DFT results

formula & symmetry & system & theory & IP [eV] \\
\hline
wurtzite magnesium selenide & P6$_{3}$mc, No. 186 & (10$\bar{1}$0) slab & r2SCAN+rVV10 & 6.4 \\
AgAsO$_{3}$ & P$\bar{1}$, No. 2 & (10$\bar{1}$) slab & r2SCAN meta-GGA & 5.8 \\